Computed values

Within r²SCAN, an O atom (bonded to 1 In and 2 Ga; 3.23 Å from the defect) at an O vacancy holding one H (charge +1; as H on metal; the missing O was bonded to 2 In and 1 Zn; nearest metals In at 2.0 Å, In at 2.2 Å, Zn at 2.6 Å, Ga at 3.4 Å and Ga at 3.6 Å) in amorphous InGaZnO4 (remark: such values missed their lab check; a learned potential made the glass; includes a lasting rearrangement of the glass) is found to have a ¹⁷O C_Q of 5.39 MHz and a quadrupole asymmetry parameter η of 0.12.